We ran r2SCAN on an O atom (bonded to 2 In and 2 Ga; 3.18 Å from the defect) at an O vacancy (charge +2; the missing O was bonded to 4 In; nearest metals In at 1.8 Å, In at 2.3 Å, In at 2.5 Å, In at 2.8 Å and Ga at 3.5 Å) in non-crystalline In-Ga oxide of metal composition In:Ga = 2:1 (remark: such values missed their lab check; a learned potential made the glass; includes a lasting rearrangement of the glass) and found that its quadrupole coupling C_Q of ¹⁷O is 3.03 MHz and its field-gradient asymmetry η is 0.73.